Relaxed structures from a DFT study of Ge on Ga's site at the Ga core of the 90° Shockley partial in GaAs (F-43m)

They can include metastable forms and reference structures, such as a clean host or a free molecule. Learned potentials proposed many of the starting structures, and made any amorphous part.

The defect in the dipole's cell (As288Ga287Ge, charge +2, net moment 1 μB), relaxed in r2SCAN:
576
Lattice="19.6274 -19.6999 0.0151 21.968 19.6999 -0.0305 0 0 16.0337" pbc="T T T"
As 20.431 -16.826 0.011
Ga 22.718 -15.993 0.011
As 15.682 -13.535 0.01
As 22.621 -13.537 0.008
Ga 18.001 -12.711 0.011
As 10.981 -10.259 0.02
As 17.969 -10.25 0.006
Ga 20.288 -9.435 0.004
As 20.324 -6.975 0.003
As 27.201 -6.988 -0.002
Ga 15.702 -6.155 0
Ga 22.642 -6.152 0
Ga 29.505 -6.201 0.017
Ga 8.594 -6.13 0.016
As 8.497 -3.67 0.017
As 15.833 -3.692 -0.003
As 22.763 -3.691 -0.004
As 29.563 -3.744 0.011
Ga 3.809 -2.869 0.015
Ga 18.197 -2.876 -0.003
As 18.552 -0.43 -0.004
Ga 1.106 0.417 0.022
As 35.448 2.823 0.003
As 21.15 2.875 -0.007
As 14.364 3.007 -0.001
Ga 16.676 3.748 0.002
Ga 23.483 3.713 -0.009
Ga 37.76 3.707 -0.012
As 30.602 6.101 0.029
As 16.706 6.181 0.004
As 23.586 6.165 -0.004
Ga 19.007 6.99 -0.003
Ga 25.917 6.976 0
Ga 32.94 6.951 -0.001
As 12.134 9.414 -0.013
As 19.023 9.435 0.001
As 25.949 9.436 -0.003
Ga 14.431 10.209 0.025
Ga 21.322 10.263 -0.007
Ga 28.275 10.256 0.01
As 21.282 12.717 -0.011
As 28.246 12.721 -0.006
Ga 16.691 13.464 -0.01
Ga 23.585 13.541 -0.013
As 23.474 15.996 -0.022
Ga 18.853 16.798 -0.021
As 3.45 -0.418 0.081
Ga 7.913 0.409 0.063
Ga 30.589 3.616 0.084
As 14.406 12.645 0.067
Ga 31.874 -3.017 0.215
Ge 13.877 0.628 0.262
As 32.432 -0.628 0.724
Ga 11.545 0.616 1.348
As 34.726 -0.619 1.741
As 12.23 -3.585 1.848
Ga 12.175 -6.075 1.942
As 28.788 -0.476 1.945
Ga 24.333 0.429 1.93
As 10.973 2.952 1.887
Ga 8.694 7.019 1.944
As 16.985 -16.818 2.012
Ga 19.288 -15.985 2.017
As 19.17 -13.532 2.013
As 26.041 -13.504 1.989
Ga 14.473 -12.751 2.016
Ga 21.474 -12.713 2.01
As 14.468 -10.268 2.008
As 21.438 -10.258 2.006
As 28.304 -10.254 1.988
Ga 30.613 -9.505 2
Ga 9.817 -9.401 2.028
Ga 16.801 -9.44 2.014
Ga 23.739 -9.431 2.006
As 30.606 -7.08 2.006
As 16.842 -6.968 2.016
As 23.768 -6.979 2.003
As 9.826 -6.907 2.014
Ga 19.18 -6.158 2.009
Ga 26.073 -6.173 1.999
As 5.025 -3.674 2.026
As 19.308 -3.695 2.013
As 26.165 -3.717 1.995
Ga 35.108 -3.038 2.007
Ga 21.647 -2.859 1.998
Ga 28.47 -2.933 2.011
Ga 14.661 -2.829 1.964
As 15.217 -0.388 2.039
As 21.977 -0.411 1.98
Ga 17.526 0.438 2.008
Ga 39.28 0.43 1.974
As 4.236 2.872 1.999
As 17.733 2.883 2.011
As 24.64 2.874 1.985
Ga 34.158 3.569 2.007
Ga 20.042 3.712 2.002
Ga 27.014 3.67 1.996
Ga 6.483 3.759 1.961
Ga 13.215 3.831 1.991
As 27.09 6.138 1.999
As 34.102 6.07 1.994
As 13.274 6.243 1.996
As 20.134 6.161 2.001
Ga 29.439 6.94 2.04
Ga 15.58 6.991 2.01
Ga 22.444 6.993 2
As 15.584 9.422 2.024
As 22.475 9.448 2
As 29.463 9.427 2.013
Ga 17.875 10.243 2.006
Ga 24.791 10.272 2
As 17.835 12.688 2.005
As 24.763 12.732 1.995
Ga 20.12 13.524 1.995
Ga 27.08 13.565 2
As 20.009 15.977 1.983
Ga 22.289 16.816 1.981
As 21.971 19.273 1.992
Ga 32.891 -6.303 2.114
Ga 7.341 -2.801 2.061
Ga 4.646 0.426 2.066
As 31.71 2.769 2.137
As 32.855 -3.873 2.239
As 7.034 -0.346 2.199
Ga 31.034 0.395 2.452
As 11.782 -0.381 3.63
Ga 11.175 -2.78 3.907
As 38.08 -0.431 3.915
Ga 27.646 0.405 3.901
Ga 35.695 0.413 3.879
Ga 9.843 3.812 3.931
As 9.845 6.238 3.936
As 20.443 -16.824 4.02
Ga 22.73 -15.991 4.021
As 15.678 -13.545 4.015
As 22.618 -13.542 4.015
Ga 17.999 -12.719 4.015
Ga 24.905 -12.716 4.007
As 10.983 -10.267 4.025
As 17.971 -10.259 4.013
As 24.863 -10.272 4.007
Ga 27.157 -9.475 3.997
Ga 13.306 -9.399 4.004
Ga 20.289 -9.441 4.011
As 20.327 -6.983 4.009
As 27.157 -7.043 4.004
As 13.325 -6.907 3.98
Ga 29.467 -6.334 4.01
Ga 22.64 -6.154 4.006
Ga 15.677 -6.112 4.01
Ga 8.672 -6.016 4.025
As 29.459 -3.92 3.999
As 36.239 -3.769 4.031
As 22.759 -3.698 4.002
As 15.775 -3.633 4.017
As 8.696 -3.503 4.027
Ga 3.79 -2.878 4.021
Ga 18.164 -2.854 4.011
Ga 25.075 -2.875 3.997
As 3.469 -0.42 4.033
As 25.345 -0.422 3.972
Ga 1.14 0.423 4.004
Ga 14.058 0.429 4.036
Ga 20.875 0.426 4.012
As 28.151 2.827 4.023
As 14.298 2.886 3.965
As 21.158 2.875 4.003
As 35.419 2.855 3.995
As 7.57 2.995 3.988
Ga 16.595 3.704 4.004
Ga 23.494 3.707 3.994
Ga 37.757 3.697 3.978
As 16.687 6.15 4.012
As 23.598 6.167 3.999
Ga 32.942 6.938 4.008
Ga 12.134 7.023 3.999
Ga 18.99 6.971 4.005
Ga 25.93 6.988 4
As 12.13 9.445 4.006
As 19.015 9.419 4.006
As 25.972 9.457 4
Ga 14.44 10.197 4.036
Ga 21.314 10.255 4.004
Ga 28.303 10.296 4.009
As 21.276 12.709 3.999
As 28.307 12.782 3.998
Ga 16.691 13.481 4.018
Ga 23.578 13.534 3.996
As 23.462 15.988 3.988
Ga 18.854 16.817 3.98
As 18.516 -0.409 4.056
Ga 30.573 3.609 4.132
As 30.598 6.095 4.072
As 14.424 12.623 4.077
Ga 31.668 -3.045 4.243
Ga 8.056 0.607 4.279
As 31.152 -0.641 4.771
Ga 10.309 0.628 5.284
As 28.849 -0.626 5.76
As 34.779 -0.483 5.926
Ga 39.254 0.419 5.928
As 10.94 2.932 5.901
As 16.963 -16.826 6.016
Ga 19.274 -15.995 6.021
As 19.16 -13.54 6.023
As 26.044 -13.498 6.025
Ga 14.51 -12.707 6.019
Ga 21.467 -12.721 6.02
As 21.43 -10.266 6.018
As 28.309 -10.258 5.999
As 14.485 -10.238 6.005
Ga 30.61 -9.483 6.028
Ga 9.818 -9.404 6.029
Ga 16.814 -9.423 6.012
Ga 23.73 -9.442 6.01
As 30.605 -7.055 6.037
As 16.85 -6.958 6.005
As 23.754 -6.993 6.012
As 9.829 -6.91 6.026
Ga 19.185 -6.154 6.01
Ga 26.059 -6.203 6.01
Ga 12.173 -6.072 6.003
As 26.125 -3.757 6.01
As 5.007 -3.699 6.015
As 19.311 -3.696 6.006
As 12.229 -3.579 5.997
Ga 28.426 -3.03 5.985
Ga 21.65 -2.863 6.007
Ga 35.081 -2.946 6.017
Ga 7.315 -2.823 6.016
As 21.976 -0.416 6.013
Ga 24.302 0.44 5.994
As 4.237 2.881 6.016
As 17.699 2.869 6.01
As 24.621 2.883 6.007
Ga 13.217 3.742 5.958
Ga 20.023 3.698 6.004
Ga 26.98 3.699 6
Ga 34.238 3.687 6.037
Ga 6.495 3.766 6.016
As 34.156 6.149 6.01
As 13.258 6.179 5.989
As 20.126 6.152 6.008
As 27.079 6.159 6.012
Ga 8.705 7.007 5.96
Ga 15.558 6.97 6.015
Ga 22.441 6.981 6.003
Ga 29.423 6.969 6.048
As 15.577 9.406 6.037
As 22.473 9.437 6.005
As 29.458 9.446 6.021
Ga 17.873 10.225 6.01
Ga 24.789 10.259 6.004
As 17.842 12.668 6.009
As 24.756 12.718 5.999
Ga 20.121 13.53 6.001
Ga 27.072 13.545 5.997
As 20.01 15.987 5.989
Ga 22.292 16.825 5.99
As 21.982 19.285 5.967
Ga 32.9 -6.291 6.091
Ga 14.634 -2.809 6.051
As 6.796 -0.404 6.118
Ga 4.496 0.426 6.072
Ga 17.349 0.43 6.059
As 32.868 -3.858 6.171
As 14.948 -0.353 6.162
As 31.911 2.822 6.151
Ga 32.553 0.44 6.459
As 10.296 -0.385 7.631
Ga 10.84 -2.8 7.919
As 25.501 -0.421 7.936
Ga 27.899 0.417 7.895
Ga 35.933 0.388 7.881
Ga 9.866 3.788 7.917
As 20.435 -16.824 8.027
Ga 22.723 -15.991 8.029
As 15.681 -13.533 8.027
As 22.623 -13.536 8.024
Ga 18 -12.708 8.028
Ga 24.902 -12.675 8.017
As 10.981 -10.258 8.037
As 17.967 -10.245 8.023
As 24.878 -10.234 8.015
Ga 13.313 -9.426 8.014
Ga 20.287 -9.433 8.022
Ga 27.181 -9.436 8.004
As 13.353 -6.95 7.989
As 20.322 -6.973 8.021
As 27.202 -6.99 8.014
Ga 22.64 -6.152 8.017
Ga 29.506 -6.203 8.034
Ga 8.604 -6.121 8.031
Ga 15.699 -6.148 8.016
As 36.23 -3.795 8.004
As 8.518 -3.654 8.032
As 15.825 -3.687 8.013
As 22.76 -3.691 8.015
As 29.564 -3.746 8.028
Ga 3.815 -2.867 8.032
Ga 18.186 -2.873 8.016
Ga 25.082 -2.863 8.008
As 18.523 -0.427 8.014
As 38.231 -0.438 7.966
Ga 1.111 0.419 8.038
Ga 20.852 0.427 8
As 35.448 2.824 8.019
As 7.628 2.897 8.004
As 21.143 2.873 8.01
As 28.187 2.855 7.981
As 14.323 3.016 8.006
Ga 16.638 3.748 8.011
Ga 23.478 3.712 8.008
Ga 37.76 3.709 8.005
As 30.603 6.102 8.046
As 9.842 6.215 7.961
As 16.703 6.182 8.019
As 23.585 6.166 8.013
Ga 12.137 6.991 7.993
Ga 19.003 6.991 8.012
Ga 25.917 6.978 8.017
Ga 32.94 6.952 8.016
As 12.135 9.416 8.004
As 19.023 9.436 8.018
As 25.951 9.439 8.014
Ga 14.432 10.21 8.042
Ga 21.322 10.264 8.009
Ga 28.278 10.26 8.026
As 21.283 12.719 8.006
As 28.254 12.729 8.01
Ga 16.691 13.465 8.006
Ga 23.587 13.543 8.004
As 23.479 15.998 7.995
Ga 18.852 16.798 7.996
As 3.459 -0.416 8.097
Ga 7.952 0.438 8.091
Ga 30.59 3.616 8.101
As 14.406 12.646 8.084
Ga 31.874 -3.018 8.232
Ga 13.944 0.628 8.222
As 32.433 -0.629 8.741
Ga 11.555 0.631 9.45
As 34.726 -0.619 9.757
As 12.231 -3.593 9.878
Ga 24.326 0.429 9.946
As 10.955 2.962 9.923
As 16.986 -16.817 10.028
Ga 19.288 -15.983 10.032
As 19.17 -13.531 10.028
As 26.043 -13.5 10.007
Ga 14.473 -12.75 10.032
Ga 21.474 -12.712 10.027
As 14.467 -10.266 10.025
As 21.438 -10.258 10.022
As 28.306 -10.254 10.004
Ga 30.615 -9.508 10.02
Ga 9.816 -9.402 10.045
Ga 16.799 -9.435 10.032
Ga 23.739 -9.432 10.022
As 30.607 -7.082 10.025
As 16.837 -6.962 10.037
As 23.768 -6.98 10.019
As 9.825 -6.908 10.033
Ga 19.176 -6.155 10.027
Ga 26.073 -6.175 10.015
Ga 12.173 -6.08 9.962
As 5.031 -3.67 10.043
As 19.301 -3.693 10.032
As 26.165 -3.718 10.011
Ga 35.108 -3.038 10.024
Ga 21.641 -2.859 10.016
Ga 28.47 -2.935 10.027
Ga 14.656 -2.841 9.994
As 28.79 -0.478 9.962
As 21.965 -0.411 9.998
Ga 17.468 0.432 10.021
Ga 39.278 0.43 9.988
As 4.239 2.873 10.018
As 17.709 2.877 10.017
As 24.638 2.874 10.001
Ga 34.158 3.57 10.024
Ga 20.025 3.707 10.014
Ga 27.013 3.67 10.012
Ga 6.485 3.765 9.986
Ga 13.206 3.834 10.004
As 27.089 6.138 10.015
As 34.103 6.07 10.011
As 13.268 6.245 10.02
As 20.128 6.158 10.016
Ga 8.698 7.018 9.961
Ga 15.576 6.99 10.025
Ga 22.44 6.991 10.016
As 15.582 9.421 10.041
As 22.474 9.447 10.016
As 29.462 9.427 10.03
Ga 17.874 10.243 10.023
Ga 24.791 10.272 10.016
As 17.834 12.688 10.022
As 24.765 12.733 10.011
Ga 20.12 13.524 10.012
Ga 27.083 13.568 10.017
As 20.009 15.977 9.999
Ga 22.288 16.816 9.997
As 21.967 19.273 10.002
Ga 32.892 -6.303 10.132
Ga 7.35 -2.796 10.076
As 15.148 -0.412 10.087
Ga 4.657 0.429 10.079
Ga 29.438 6.939 10.056
As 7.055 -0.339 10.214
As 31.71 2.769 10.153
As 32.856 -3.873 10.256
Ga 31.035 0.395 10.469
As 11.772 -0.393 11.712
Ga 11.165 -2.794 11.934
As 38.08 -0.432 11.93
Ga 27.647 0.404 11.915
Ga 35.695 0.413 11.895
As 20.441 -16.824 12.035
Ga 22.729 -15.992 12.04
As 15.678 -13.546 12.031
As 22.617 -13.543 12.031
Ga 17.999 -12.72 12.031
Ga 24.904 -12.716 12.026
As 10.982 -10.268 12.042
As 17.971 -10.259 12.029
As 24.863 -10.272 12.024
Ga 27.157 -9.475 12.013
Ga 13.305 -9.401 12.022
Ga 20.289 -9.442 12.027
As 20.327 -6.983 12.024
As 27.158 -7.044 12.02
As 13.323 -6.909 12.001
Ga 29.467 -6.335 12.027
Ga 22.64 -6.155 12.022
Ga 15.675 -6.114 12.039
Ga 8.669 -6.019 12.044
As 29.46 -3.921 12.016
As 36.239 -3.77 12.047
As 22.759 -3.699 12.016
As 8.689 -3.506 12.049
Ga 3.788 -2.878 12.035
Ga 18.155 -2.855 12.031
Ga 25.075 -2.877 12.012
As 3.46 -0.421 12.036
As 25.346 -0.424 11.985
Ga 1.135 0.423 12.012
Ga 20.857 0.427 12.025
As 28.151 2.827 12.038
As 14.291 2.886 11.982
As 21.153 2.874 12.013
As 35.419 2.855 12.012
As 7.566 2.998 12.012
Ga 16.591 3.702 12.017
Ga 23.491 3.706 12.008
Ga 37.757 3.697 11.994
Ga 9.837 3.824 11.964
As 16.684 6.148 12.027
As 9.842 6.246 11.96
As 23.596 6.166 12.015
Ga 32.942 6.937 12.024
Ga 12.135 7.019 12.025
Ga 18.988 6.969 12.02
Ga 25.929 6.987 12.016
As 12.131 9.443 12.029
As 19.014 9.417 12.022
As 25.97 9.456 12.016
Ga 21.313 10.253 12.02
Ga 28.301 10.294 12.026
As 21.275 12.707 12.015
As 28.305 12.78 12.016
Ga 16.691 13.481 12.034
Ga 23.577 13.532 12.012
As 23.46 15.987 12.003
Ga 18.854 16.817 11.996
As 15.767 -3.634 12.051
As 18.486 -0.407 12.071
Ga 14.04 0.434 12.09
Ga 30.573 3.608 12.148
As 30.597 6.094 12.088
Ga 14.44 10.195 12.054
As 14.424 12.622 12.095
Ga 31.669 -3.045 12.259
Ga 8.056 0.612 12.308
As 31.153 -0.641 12.787
Ga 10.293 0.615 13.346
As 28.849 -0.625 13.775
As 34.781 -0.483 13.943
Ga 39.254 0.418 13.944
As 10.933 2.927 13.928
As 16.962 -16.827 14.032
Ga 19.272 -15.996 14.037
As 19.16 -13.541 14.038
As 26.04 -13.5 14.044
Ga 14.51 -12.709 14.036
Ga 21.466 -12.722 14.037
As 21.43 -10.267 14.034
As 28.307 -10.254 14.019
As 14.486 -10.241 14.023
Ga 30.608 -9.481 14.047
Ga 9.817 -9.407 14.046
Ga 16.815 -9.428 14.03
Ga 23.73 -9.443 14.027
As 16.853 -6.965 14.024
As 23.754 -6.993 14.028
As 9.825 -6.913 14.045
Ga 19.188 -6.156 14.027
Ga 26.059 -6.203 14.026
Ga 12.17 -6.079 14.025
As 26.126 -3.757 14.025
As 4.998 -3.704 14.032
As 19.315 -3.697 14.02
As 12.214 -3.585 14.026
Ga 28.426 -3.029 14.001
Ga 21.653 -2.864 14.021
Ga 35.081 -2.946 14.034
Ga 7.3 -2.819 14.034
As 21.977 -0.416 14.02
Ga 24.303 0.44 14.005
As 4.231 2.878 14.033
As 17.709 2.876 14.022
As 24.62 2.883 14.02
Ga 13.213 3.722 13.981
Ga 20.033 3.7 14.018
Ga 26.98 3.698 14.015
Ga 6.489 3.763 14.04
As 34.156 6.148 14.027
As 13.261 6.163 14.017
As 20.127 6.153 14.024
As 27.078 6.158 14.028
Ga 8.699 7.012 13.982
Ga 15.559 6.965 14.033
Ga 22.442 6.981 14.02
As 22.471 9.436 14.022
As 29.456 9.444 14.038
Ga 17.872 10.223 14.027
Ga 24.787 10.256 14.021
As 17.842 12.666 14.026
As 24.753 12.715 14.015
Ga 20.12 13.529 14.018
Ga 27.067 13.541 14.014
As 20.009 15.986 14.005
Ga 22.291 16.825 14.006
As 21.982 19.284 13.981
As 30.604 -7.054 14.054
Ga 32.9 -6.291 14.108
Ga 14.615 -2.816 14.09
As 6.759 -0.405 14.12
Ga 4.474 0.417 14.079
Ga 17.364 0.442 14.096
Ga 34.238 3.686 14.054
Ga 29.422 6.967 14.064
As 15.576 9.402 14.055
As 32.868 -3.858 14.188
As 14.951 -0.34 14.228
As 31.91 2.821 14.167
Ga 32.554 0.44 14.476
As 10.211 -0.403 15.648
Ga 10.806 -2.802 15.934
As 25.501 -0.421 15.949
Ga 27.899 0.417 15.91
Ga 35.935 0.388 15.899
Ga 9.857 3.788 15.936
Ga 24.899 -12.676 16.034
As 24.876 -10.234 16.033
Ga 13.314 -9.43 16.031
Ga 27.179 -9.433 16.022
As 13.354 -6.954 16.007
As 36.231 -3.795 16.021
Ga 25.084 -2.862 16.023
As 38.234 -0.438 15.984
Ga 20.873 0.428 16.013
As 7.626 2.883 16.019
As 28.186 2.856 15.997
As 9.838 6.215 15.979
Ga 12.133 6.989 16.01
